Relaxed structures from a DFT study of an N vacancy near the interface of Al2SiO5 on GaN(0001)

They can include metastable forms and reference structures, such as a clean host or a free molecule. Learned potentials proposed many of the starting structures, and made any amorphous part.

A periodic cell (Al30Ga75H4N74O76Si15, charge -4, net moment 1 μB), relaxed in r2SCAN:
274
Lattice="11.4785 0 0 -0.4415 11.47 0 0.5053 -0.5656 23.5528" pbc="T T T"
N 3.583 0.899 0.041
N 8.099 5.519 0.048
N 10.239 7.821 0.012
N 7.216 8.612 0.05
N 0.984 10.133 0.029
N 0.479 1.65 0.06
N 2.703 3.973 0.063
N 4.088 9.204 0.057
N 9.377 10.857 0.088
Ga 8.437 0.68 0.547
Ga 5.375 1.489 0.51
Ga 7.572 3.727 0.573
Ga 4.526 4.537 0.58
Ga 1.453 5.362 0.626
Ga 9.893 5.99 0.603
Ga 6.712 6.801 0.621
Ga 0.567 8.31 0.612
Ga 2.26 2.207 0.699
Ga 10.718 3.003 0.677
Ga 8.927 9.056 0.733
Ga 5.801 9.779 0.657
Ga 2.808 10.511 0.667
Ga -0.328 11.366 0.738
Ga 3.623 7.36 0.847
N 8.465 0.685 2.509
N 5.409 1.468 2.483
N 7.617 3.732 2.525
N 4.557 4.534 2.541
N 0.425 8.408 2.528
N 0.093 -0.058 2.649
N 2.308 2.245 2.62
N 10.709 3.002 2.611
N 1.459 5.376 2.58
N 9.867 6.026 2.56
N 6.872 6.799 2.555
N 8.913 9.119 2.646
N 5.801 9.878 2.583
N 2.755 10.662 2.587
Ga 2.063 7.346 3.027
Ga 4.952 6.531 3.053
Ga 6.689 0.169 3.183
Ga 3.65 0.943 3.196
Ga 8.929 2.467 3.178
Ga 5.834 3.262 3.17
Ga 2.783 4.086 3.17
Ga 11.214 4.809 3.217
Ga 8.099 5.514 3.185
Ga 10.244 7.822 3.221
Ga 7.121 8.596 3.209
Ga 1.014 10.112 3.225
Ga 9.356 10.897 3.231
Ga 0.553 1.725 3.254
Ga 3.943 9.081 3.294
N 8.94 2.474 5.143
N 5.851 3.238 5.137
N 4.969 6.299 5.143
N 6.733 0.2 5.155
N 3.639 0.958 5.169
N 0.552 1.71 5.207
N 2.76 4.012 5.151
N 11.158 4.771 5.174
N 8.072 5.53 5.155
N 1.88 7.075 5.171
N 10.271 7.839 5.183
N 7.166 8.606 5.179
N 0.991 10.137 5.193
N 9.373 10.9 5.186
N 4.089 9.402 5.288
Ga 4.529 4.542 5.749
Ga 11.586 -0.081 5.829
Ga 8.493 0.701 5.796
Ga 5.399 1.466 5.782
Ga 2.327 2.241 5.8
Ga 10.704 2.995 5.785
Ga 7.61 3.749 5.766
Ga 1.456 5.314 5.766
Ga 9.837 6.05 5.779
Ga 6.71 6.806 5.756
Ga 3.648 7.578 5.775
Ga 0.584 8.337 5.798
Ga 8.933 9.104 5.796
Ga 5.844 9.884 5.814
Ga 2.756 10.644 5.834
N 5.392 1.472 7.746
N 7.613 3.746 7.736
N 4.513 4.521 7.733
N 9.844 6.053 7.739
N 6.722 6.813 7.735
N 11.572 -0.081 7.812
N 8.508 0.701 7.761
N 2.312 2.22 7.79
N 10.706 2.989 7.752
N 1.447 5.286 7.752
N 3.657 7.573 7.765
N 0.575 8.373 7.788
N 8.944 9.108 7.766
N 5.853 9.887 7.789
N 2.744 10.639 7.821
Ga 8.062 5.55 8.307
Ga 6.73 0.212 8.361
Ga 3.644 0.94 8.418
Ga 0.534 1.708 8.399
Ga 8.947 2.485 8.377
Ga 5.829 3.262 8.355
Ga 2.762 4.019 8.383
Ga 11.17 4.773 8.353
Ga 4.955 6.295 8.388
Ga 1.902 7.074 8.379
Ga 10.29 7.842 8.366
Ga 7.172 8.591 8.372
Ga 4.078 9.342 8.414
Ga 9.36 10.88 8.437
Ga 0.994 10.148 8.482
N 8.082 5.563 10.249
N 6.724 0.244 10.297
N 5.824 3.279 10.317
N 11.177 4.767 10.325
N 1.909 7.069 10.336
N 10.317 7.828 10.323
N 7.161 8.58 10.325
N 3.645 0.93 10.405
N 0.508 1.699 10.385
N 8.956 2.502 10.354
N 2.751 4.014 10.372
N 4.95 6.272 10.371
N 4.083 9.314 10.393
N 9.316 10.869 10.437
N 0.987 10.181 10.527
Ga 7.605 3.807 10.844
Ga 9.841 6.053 10.848
Ga 5.407 1.484 10.935
Ga 2.292 2.218 10.894
Ga 1.448 5.314 10.949
Ga 6.724 6.793 10.893
Ga 5.855 9.896 10.897
Ga 8.451 0.728 10.988
Ga 10.707 3.017 10.98
Ga 4.508 4.521 11.033
Ga 0.596 8.333 10.954
Ga 8.922 9.03 11.029
Ga 11.492 -0.057 11.085
Ga 3.655 7.539 11.113
Ga 2.827 10.603 11.123
H 9.008 8.666 12.516
O 6.024 10.329 12.624
O 7.569 3.863 12.703
O 9.801 5.703 12.714
O 6.852 6.443 12.697
O 5.447 1.834 12.806
O 2.229 2.127 12.772
O 0.973 8.176 12.788
O 8.341 1.119 12.873
O 11.099 3.182 12.915
O 4.173 4.187 12.922
O 1.207 5.474 12.87
O 3.586 7.114 12.911
O 3.33 10.459 12.905
O 11.063 0.404 12.963
Al 7.096 2.298 13.402
Al 0.612 1.801 13.529
Al 11.159 4.862 13.473
Al 8.196 5.456 13.498
Al 3.865 2.268 13.607
Al 2.156 6.697 13.786
Al 9.49 0.248 13.96
O 8.141 10.14 14.05
Si 6.453 10.101 14.118
Si 0.561 8.841 14.204
Al 6.367 7.069 14.303
Si 4.278 4.792 14.448
O 1.334 10.238 14.435
Si 2.88 10.822 14.389
O 10.504 8.908 14.501
O 8.143 7.077 14.639
O 3.454 0.922 14.661
O 5.959 8.672 14.671
O 8.714 4.514 14.891
O 5.559 5.629 14.86
Al 8.842 8.678 14.874
O 7.054 2.428 15.07
O 4.081 3.281 15.141
O 2.952 5.541 15.098
O 1.166 7.568 15.113
O 6.449 -0.264 15.176
O 0.776 1.711 15.206
O 11.191 5.268 15.25
O 9.692 0.797 15.561
O 3.541 10.285 15.852
Si 9.763 4.769 16.011
Al 0.105 6.747 16.449
O 8.661 9.319 16.436
Al 1.008 0.755 16.562
Si 6.603 2.414 16.562
Al 5.614 -0.365 16.686
Al 3.551 2.4 16.735
O 5.225 1.515 16.817
O 10.132 3.36 16.775
O 1.805 3.506 16.899
O 0.743 10.518 16.86
Al 2.807 5.054 16.967
O 9.709 6.107 16.959
Al 9.441 1.469 17.11
O 6.576 3.863 17.216
O 2.634 0.953 17.299
O 1.472 6.169 17.418
O 11.149 8.118 17.439
Al 2.645 10.628 17.401
O 7.657 1.508 17.477
Al 0.264 3.205 17.623
O 3.889 6.559 17.665
O 6.739 6.741 17.678
O 3.987 3.855 17.772
O 6.516 10.133 17.773
O 11.322 1.367 17.873
Si 8.132 9.714 17.856
Si 0.383 9.397 17.993
Al 8.438 6.695 18.249
O 2.023 9.04 18.205
O 4.191 10.807 18.234
O 9.31 -0.268 18.325
Si 5.346 6.865 18.471
Al 2.432 7.306 18.465
Al 5.55 4.036 18.608
O 8.425 8.42 18.793
O 9.181 2.466 19.126
O 11.32 4.051 19.064
O 4.967 8.286 19.132
O 8.835 5.227 19.233
Al 5.407 10.023 19.245
O 11.223 10.199 19.198
Al 10.734 0.159 19.273
Al 7.543 1.66 19.365
O 5.414 5.565 19.504
O 6.21 2.758 19.612
Si 9.771 3.981 19.574
O 6.97 0.059 19.998
O 2.006 6.928 20.044
O 10.682 0.87 20.927
O 5.318 9.933 21.113
O 10.112 3.632 21.183
O 2.282 4.711 21.234
O 9.328 7.385 21.243
O 1.731 -0.426 21.272
O 7.754 1.982 21.256
O 1.433 2.529 21.283
O 11.451 5.892 21.297
O 6.338 7.501 21.325
O 8.009 9.873 21.317
O 4.623 2.688 21.373
O 6.769 4.462 21.409
O 4.083 6.636 21.419
O 0.242 8.577 21.425
O 2.93 8.993 21.374
Si 6.275 2.935 21.492
Al 5.713 5.852 21.511
Si 2.474 6.336 21.465
Si 6.696 10.769 21.509
Al 0.435 4.213 21.563
Al 9.466 2.046 21.674
Al 7.889 8.166 21.728
Al 4.584 8.377 21.712
Al 0.864 0.959 21.768
Al 3.045 3.223 21.782
Si 10.812 7.262 21.805
Si 1.511 9.539 21.824
H 4.033 0.317 22.574
H 8.558 4.955 22.581
H 9.887 10.218 22.622
N 2.156 6.511 23.177
N 7.152 -0.358 23.261
N 6.338 2.668 23.368
N 5.531 5.684 23.433
N 9.471 1.894 23.507
N 11.703 4.145 23.491

A periodic cell (Al30Ga75H4N74O76Si15, charge -4, net moment 1 μB), relaxed in r2SCAN:
274
Lattice="11.4785 0 0 -0.4415 11.47 0 0.5053 -0.5656 23.5528" pbc="T T T"
N 3.576 0.898 0.036
N 2.682 3.956 0.038
N 4.902 6.328 0.003
N 10.254 7.81 0.021
N 0.991 10.111 0.02
N 0.462 1.64 0.055
N 8.031 5.543 0.076
N 7.218 8.595 0.052
N 9.374 10.848 0.074
Ga 8.441 0.683 0.537
Ga 5.369 1.492 0.506
Ga 7.542 3.729 0.581
Ga 4.484 4.545 0.603
Ga 1.389 5.291 0.58
Ga 9.852 5.981 0.597
Ga 0.584 8.288 0.626
Ga 5.822 9.812 0.597
Ga 2.818 10.513 0.644
Ga 2.248 2.187 0.687
Ga 10.691 2.986 0.668
Ga 6.641 6.825 0.673
Ga 3.447 7.52 0.711
Ga 8.932 9.046 0.726
Ga -0.326 11.348 0.724
N 8.502 0.681 2.498
N 5.414 1.452 2.477
N 7.602 3.733 2.53
N 1.384 5.203 2.52
N 5.931 9.922 2.526
N 2.318 2.166 2.604
N 10.696 2.953 2.597
N 4.525 4.521 2.551
N 9.818 6.016 2.553
N 6.704 6.806 2.608
N 0.604 8.282 2.559
N 8.983 9.071 2.637
N 2.818 10.559 2.586
N -0.311 11.347 2.634
Ga 2.173 6.992 2.95
Ga 6.737 0.2 3.183
Ga 3.669 0.883 3.199
Ga 0.554 1.679 3.246
Ga 8.922 2.46 3.184
Ga 5.822 3.251 3.172
Ga 2.766 4.002 3.174
Ga 11.144 4.754 3.211
Ga 8.03 5.532 3.19
Ga 10.333 7.784 3.222
Ga 7.176 8.585 3.214
Ga 4.194 9.153 3.196
Ga 1.055 10.053 3.226
Ga 9.38 10.872 3.228
Ga 4.804 6.469 3.275
N 6.75 0.188 5.147
N 8.947 2.465 5.142
N 5.855 3.226 5.134
N 2.767 3.987 5.144
N 1.926 7.073 5.096
N 3.654 0.935 5.159
N 0.56 1.689 5.194
N 11.168 4.758 5.16
N 8.078 5.524 5.152
N 5.002 6.274 5.247
N 10.298 7.819 5.174
N 7.19 8.596 5.174
N 4.109 9.378 5.212
N 1.015 10.115 5.181
N 9.392 10.885 5.175
Ga 1.474 5.309 5.744
Ga 0.127 -0.102 5.828
Ga 8.512 0.688 5.8
Ga 5.413 1.452 5.784
Ga 2.333 2.214 5.803
Ga 10.716 2.978 5.787
Ga 7.617 3.739 5.771
Ga 4.53 4.505 5.784
Ga 9.848 6.035 5.779
Ga 6.747 6.802 5.796
Ga 3.666 7.574 5.792
Ga 0.613 8.313 5.784
Ga 8.961 9.091 5.798
Ga 5.86 9.871 5.81
Ga 2.782 10.62 5.823
N 5.404 1.462 7.742
N 10.719 2.98 7.747
N 7.621 3.739 7.735
N 4.52 4.506 7.749
N 1.461 5.286 7.727
N 9.855 6.043 7.734
N 11.588 -0.096 7.804
N 8.523 0.689 7.759
N 2.322 2.206 7.785
N 6.741 6.809 7.758
N 3.665 7.572 7.765
N 0.593 8.355 7.772
N 8.96 9.098 7.763
N 5.861 9.875 7.776
N 2.764 10.624 7.804
Ga 11.185 4.765 8.348
Ga 8.078 5.538 8.32
Ga 6.742 0.202 8.359
Ga 3.655 0.926 8.416
Ga 0.545 1.693 8.401
Ga 8.958 2.477 8.378
Ga 5.841 3.248 8.366
Ga 2.764 4.008 8.385
Ga 4.965 6.287 8.392
Ga 1.913 7.064 8.388
Ga 10.307 7.832 8.365
Ga 7.189 8.59 8.381
Ga 4.091 9.336 8.429
Ga 9.377 10.869 8.442
Ga 1.011 10.133 8.476
N 6.734 0.235 10.294
N 5.835 3.269 10.323
N 11.189 4.761 10.321
N 8.093 5.556 10.257
N 1.922 7.059 10.341
N 10.331 7.82 10.322
N 7.174 8.576 10.33
N 3.655 0.92 10.403
N 0.516 1.689 10.386
N 8.965 2.496 10.353
N 2.757 4.005 10.371
N 4.959 6.265 10.371
N 4.097 9.306 10.401
N 9.329 10.86 10.443
N 1.003 10.17 10.52
Ga 7.616 3.8 10.848
Ga 5.416 1.474 10.938
Ga 2.3 2.206 10.893
Ga 9.853 6.046 10.851
Ga 6.732 6.788 10.892
Ga 5.869 9.892 10.901
Ga 8.462 0.723 10.987
Ga 10.717 3.01 10.979
Ga 4.515 4.512 11.031
Ga 1.457 5.304 10.956
Ga 0.61 8.328 10.954
Ga 8.937 9.022 11.033
Ga 11.506 -0.068 11.092
Ga 3.668 7.531 11.119
Ga 2.837 10.596 11.126
H 9.007 8.644 12.52
O 6.022 10.339 12.626
O 7.574 3.863 12.707
O 9.804 5.703 12.72
O 6.849 6.439 12.698
O 5.448 1.835 12.811
O 2.233 2.13 12.774
O 0.99 8.177 12.794
O 8.341 1.121 12.873
O 11.101 3.184 12.92
O 4.174 4.188 12.925
O 1.21 5.477 12.877
O 3.598 7.11 12.921
O 3.333 10.453 12.913
O 11.067 0.405 12.973
Al 7.097 2.298 13.402
Al 0.615 1.805 13.529
Al 11.162 4.863 13.477
Al 8.196 5.456 13.498
Al 3.867 2.276 13.606
Al 2.154 6.711 13.781
Al 9.494 0.253 13.953
O 8.144 10.146 14.048
Si 6.456 10.107 14.117
Si 0.565 8.849 14.205
Al 6.362 7.072 14.298
Si 4.273 4.803 14.447
O 1.332 10.248 14.443
Si 2.878 10.83 14.388
O 10.508 8.905 14.503
O 8.139 7.076 14.636
O 3.456 0.93 14.664
O 5.964 8.678 14.672
O 8.704 4.519 14.902
O 5.552 5.638 14.868
Al 8.84 8.676 14.856
O 7.052 2.436 15.071
O 4.072 3.291 15.144
O 2.945 5.549 15.102
O 1.17 7.58 15.12
O 6.453 -0.254 15.173
O 0.778 1.732 15.209
O 11.182 5.28 15.255
O 9.692 0.803 15.556
O 3.539 10.298 15.856
Si 9.754 4.781 16.017
Al 0.096 6.765 16.439
O 8.653 9.298 16.427
Al 1.004 0.779 16.566
Si 6.599 2.436 16.56
Al 5.599 -0.346 16.668
Al 3.547 2.416 16.732
O 5.224 1.534 16.819
O 10.121 3.381 16.8
O 1.789 3.52 16.917
O 0.734 10.541 16.866
Al 2.793 5.067 16.955
O 9.697 6.123 16.963
Al 9.432 1.46 17.102
O 6.571 3.886 17.214
O 2.631 0.971 17.304
O 1.458 6.179 17.411
O 11.148 8.132 17.442
Al 2.639 10.647 17.401
O 7.654 1.539 17.486
Al 0.251 3.224 17.644
O 3.879 6.598 17.663
O 6.72 6.772 17.686
O 3.979 3.881 17.762
Si 8.132 9.719 17.841
O 6.516 10.14 17.76
O 11.313 1.385 17.882
Si 0.374 9.415 17.993
Al 8.424 6.715 18.238
O 2.016 9.062 18.205
O 4.191 10.827 18.226
O 9.318 -0.262 18.289
Al 2.411 7.324 18.444
Si 5.329 6.888 18.482
Al 5.538 4.077 18.597
O 8.424 8.436 18.797
O 11.31 4.062 19.1
O 9.167 2.486 19.153
O 8.811 5.247 19.235
O 4.961 8.305 19.175
Al 5.416 10.049 19.218
O 11.212 10.209 19.203
Al 10.721 0.169 19.266
Al 7.523 1.714 19.366
O 5.392 5.589 19.507
O 6.196 2.819 19.624
Si 9.746 4.002 19.578
O 7.026 0.094 19.983
O 1.99 6.932 20.021
O 10.648 0.884 20.922
O 5.32 9.988 21.065
O 10.072 3.669 21.192
O 2.286 4.692 21.203
O 1.697 -0.422 21.278
O 7.715 2.041 21.27
O 1.402 2.523 21.268
O 11.5 5.907 21.307
O 9.328 7.355 21.259
O 6.321 7.508 21.338
O 2.913 9.026 21.317
O 8.001 9.853 21.313
O 4.595 2.606 21.371
Si 2.44 6.317 21.431
O 4.045 6.666 21.411
O 0.23 8.578 21.424
Si 6.226 2.942 21.51
Al 0.41 4.198 21.52
O 6.649 4.495 21.495
Si 6.712 10.787 21.484
Al 5.645 5.897 21.579
Al 4.575 8.426 21.605
Al 9.434 2.072 21.664
Al 7.887 8.149 21.728
Al 0.826 0.958 21.766
Al 3.028 3.191 21.757
Si 10.818 7.259 21.812
Si 1.5 9.543 21.81
H 4.036 0.309 22.569
H 8.477 4.995 22.61
H 9.884 10.207 22.608
N 7.158 -0.335 23.234
N 2.164 6.484 23.165
N 6.298 2.688 23.386
N 9.445 1.904 23.497
N 11.65 4.13 23.454
N 4.614 8.713 23.499

A periodic cell (Al30Ga75H4N74O76Si15, charge -3), relaxed in r2SCAN:
274
Lattice="11.4785 0 0 -0.4415 11.47 0 0.5053 -0.5656 23.5528" pbc="T T T"
N 3.575 0.882 0.049
N 2.684 3.954 0.048
N 4.906 6.321 0.003
N 10.236 7.812 0.012
N 7.214 8.603 0.044
N 4.087 9.229 0.003
N 0.985 10.116 0.027
N 0.463 1.645 0.052
N 8.034 5.54 0.064
N 9.373 10.856 0.071
Ga 8.436 0.688 0.534
Ga 5.366 1.49 0.515
Ga 7.543 3.727 0.576
Ga 4.486 4.546 0.607
Ga 1.378 5.276 0.577
Ga 9.85 5.979 0.587
Ga 6.658 6.828 0.647
Ga 0.547 8.303 0.604
Ga 5.816 9.809 0.604
Ga 2.247 2.181 0.687
Ga 10.684 2.985 0.659
Ga 3.43 7.46 0.682
Ga 8.926 9.059 0.717
Ga 2.81 10.503 0.655
Ga -0.332 11.358 0.723
N 8.497 0.684 2.497
N 5.405 1.475 2.487
N 7.599 3.741 2.528
N 1.403 5.232 2.528
N 9.836 6.02 2.545
N 0.549 8.32 2.538
N 5.916 9.917 2.538
N 2.332 2.167 2.607
N 10.7 2.963 2.592
N 4.518 4.618 2.573
N 6.781 6.823 2.584
N 8.985 9.096 2.628
N 2.84 10.505 2.602
N -0.305 11.365 2.634
Ga 2.037 7.061 2.92
Ga 6.733 0.211 3.187
Ga 3.676 0.868 3.206
Ga 0.558 1.694 3.249
Ga 8.921 2.465 3.183
Ga 5.815 3.286 3.177
Ga 2.773 4.008 3.181
Ga 11.152 4.758 3.211
Ga 8.061 5.526 3.189
Ga 10.302 7.793 3.221
Ga 7.201 8.607 3.216
Ga 1.046 10.071 3.231
Ga 9.385 10.89 3.231
Ga 4.944 6.534 3.256
Ga 4.231 9.144 3.262
N 1.949 7.073 5.03
N 6.752 0.193 5.149
N 8.951 2.47 5.14
N 5.856 3.235 5.134
N 2.773 3.99 5.143
N 8.082 5.528 5.149
N 3.656 0.933 5.162
N 0.565 1.694 5.195
N 11.174 4.764 5.157
N 5.002 6.284 5.215
N 10.304 7.822 5.169
N 7.197 8.601 5.174
N 4.116 9.379 5.231
N 1.019 10.117 5.18
N 9.396 10.89 5.176
Ga 1.479 5.312 5.734
Ga 0.129 -0.096 5.832
Ga 8.516 0.694 5.802
Ga 5.416 1.458 5.786
Ga 2.337 2.216 5.806
Ga 10.72 2.982 5.789
Ga 7.622 3.742 5.773
Ga 4.535 4.513 5.781
Ga 9.852 6.037 5.781
Ga 6.755 6.808 5.799
Ga 3.673 7.573 5.798
Ga 0.622 8.313 5.771
Ga 8.969 9.097 5.803
Ga 5.874 9.879 5.822
Ga 2.782 10.624 5.833
N 5.406 1.465 7.742
N 10.723 2.983 7.747
N 7.624 3.742 7.734
N 4.525 4.514 7.742
N 1.465 5.294 7.714
N 9.857 6.045 7.731
N 11.592 -0.094 7.805
N 8.526 0.692 7.76
N 2.327 2.21 7.785
N 6.74 6.811 7.754
N 3.666 7.57 7.76
N 0.603 8.353 7.756
N 8.965 9.099 7.764
N 5.864 9.877 7.781
N 2.768 10.624 7.807
Ga 11.189 4.768 8.346
Ga 8.081 5.54 8.321
Ga 6.745 0.207 8.362
Ga 3.659 0.93 8.419
Ga 0.549 1.697 8.401
Ga 8.962 2.48 8.379
Ga 5.843 3.252 8.368
Ga 2.769 4.014 8.383
Ga 4.968 6.288 8.4
Ga 1.916 7.064 8.393
Ga 10.314 7.832 8.361
Ga 7.193 8.591 8.385
Ga 4.094 9.336 8.432
Ga 9.379 10.872 8.442
Ga 1.014 10.132 8.474
N 6.736 0.236 10.294
N 5.836 3.271 10.323
N 11.193 4.763 10.316
N 8.096 5.558 10.256
N 1.923 7.061 10.34
N 10.335 7.82 10.315
N 7.175 8.576 10.332
N 3.657 0.92 10.402
N 0.52 1.691 10.382
N 8.969 2.498 10.351
N 2.76 4.01 10.368
N 4.961 6.267 10.373
N 4.098 9.305 10.399
N 9.331 10.861 10.438
N 1.003 10.17 10.516
Ga 5.419 1.475 10.941
Ga 2.304 2.21 10.892
Ga 7.618 3.8 10.851
Ga 9.856 6.047 10.852
Ga 6.736 6.787 10.897
Ga 5.87 9.893 10.906
Ga 8.464 0.724 10.985
Ga 10.72 3.013 10.978
Ga 4.517 4.513 11.038
Ga 1.458 5.306 10.96
Ga 0.61 8.328 10.957
Ga 8.941 9.022 11.03
Ga 11.508 -0.065 11.082
Ga 3.668 7.532 11.123
Ga 2.838 10.596 11.125
H 9.03 8.649 12.515
O 6.013 10.345 12.629
O 7.578 3.856 12.707
O 9.805 5.698 12.718
O 6.848 6.43 12.698
O 5.452 1.832 12.811
O 2.236 2.122 12.769
O 0.981 8.176 12.792
O 8.347 1.115 12.868
O 11.105 3.179 12.912
O 4.172 4.183 12.928
O 1.207 5.472 12.877
O 3.592 7.104 12.92
O 3.323 10.442 12.91
O 11.076 0.397 12.957
Al 7.102 2.291 13.405
Al 0.619 1.799 13.525
Al 11.16 4.856 13.482
Al 8.198 5.449 13.502
Al 3.868 2.267 13.608
Al 2.152 6.701 13.787
Al 9.5 0.236 13.939
O 8.143 10.134 14.039
Si 6.454 10.102 14.117
Si 0.559 8.843 14.206
Al 6.361 7.063 14.299
O 1.328 10.24 14.447
Si 2.874 10.82 14.388
Si 4.271 4.794 14.452
O 10.502 8.9 14.507
O 8.139 7.064 14.637
O 3.459 0.919 14.66
O 5.963 8.67 14.665
O 8.716 4.504 14.899
O 5.551 5.629 14.87
Al 8.835 8.667 14.859
O 7.057 2.428 15.075
O 4.07 3.281 15.147
O 2.942 5.54 15.106
O 1.165 7.572 15.117
O 6.458 -0.263 15.18
O 0.779 1.731 15.204
O 11.183 5.269 15.261
O 9.7 0.79 15.539
O 3.537 10.291 15.857
Si 9.755 4.772 16.023
Al 0.091 6.761 16.44
O 8.637 9.289 16.429
Al 1.008 0.787 16.567
Si 6.607 2.432 16.564
Al 5.596 -0.357 16.671
Al 3.557 2.411 16.739
O 5.233 1.528 16.827
O 10.114 3.377 16.825
O 1.777 3.517 16.938
O 0.73 10.548 16.871
Al 2.784 5.061 16.961
O 9.694 6.117 16.965
Al 9.437 1.434 17.085
O 6.574 3.882 17.218
O 2.635 0.971 17.304
O 1.452 6.178 17.417
O 11.142 8.133 17.435
Al 2.634 10.644 17.401
O 7.67 1.545 17.493
Al 0.242 3.224 17.672
O 3.875 6.594 17.672
O 6.712 6.765 17.694
O 3.98 3.881 17.764
Si 8.121 9.713 17.844
O 6.507 10.136 17.769
O 11.303 1.382 17.885
Si 0.368 9.416 17.991
Al 8.42 6.714 18.236
O 2.009 9.06 18.205
O 4.183 10.82 18.23
O 9.314 -0.267 18.285
Al 2.406 7.325 18.443
Si 5.322 6.888 18.489
Al 5.539 4.075 18.598
O 8.415 8.433 18.804
O 11.304 4.054 19.138
O 9.154 2.484 19.214
O 8.804 5.251 19.242
O 4.957 8.301 19.192
Al 5.405 10.047 19.23
O 11.207 10.202 19.208
Al 10.717 0.162 19.266
Al 7.513 1.705 19.371
O 5.388 5.588 19.522
O 6.191 2.817 19.632
Si 9.73 4.007 19.6
O 7.003 0.084 19.986
O 1.995 6.94 20.027
O 10.649 0.882 20.922
O 5.312 9.977 21.093
O 10.057 3.69 21.219
O 2.284 4.693 21.216
O 9.324 7.35 21.249
O 1.706 -0.418 21.279
O 7.692 2.013 21.292
O 1.4 2.524 21.267
O 11.529 5.921 21.322
O 2.916 9.019 21.346
O 7.997 9.861 21.316
O 4.589 2.593 21.383
Si 2.427 6.318 21.436
O 4.037 6.657 21.433
O 6.314 7.504 21.35
O 0.229 8.585 21.43
Si 6.218 2.931 21.515
Al 0.405 4.195 21.504
O 6.646 4.483 21.506
Al 5.642 5.886 21.55
Si 6.702 10.788 21.491
Al 9.424 2.073 21.645
Al 4.573 8.411 21.629
Al 7.884 8.153 21.715
Al 0.824 0.959 21.76
Al 3.024 3.187 21.761
Si 10.812 7.265 21.804
Si 1.5 9.549 21.813
H 4.034 0.288 22.581
H 8.488 4.981 22.597
H 9.884 10.222 22.604
N 7.146 -0.349 23.249
N 2.169 6.487 23.19
N 6.29 2.686 23.403
N 9.441 1.903 23.487
N 11.649 4.13 23.45
